cubic Y2BaO4 (Fd-3m) by EV93 => computed electronic band gap 4.1 eV